Computed values

formula  system  theory  remark  smallest bond length d(Si–H) [Å]  largest bonded Si–H distance [Å]  Si-N bond distance [Å]  interatomic distance of the Si-Ge bond (adsorbate to substrate) [Å]  vertical offset Δz from the highest non-H atom of the pre-adsorption surface [Å]
bare Ge(100) slab with p(2×2) dimer buckling  Si atom (in C4H12NSi; bonded to 2 H and N, and to Ge of the surface) of the adsorbed product of the step SiH2(NEt2)2 → SiH2(NEt2)* + NEt2*, adsorbate coverage of 0.78 per nm²  r2SCAN+rVV10  the product may have lower forms  1.48  1.49  1.72  2.41  2.0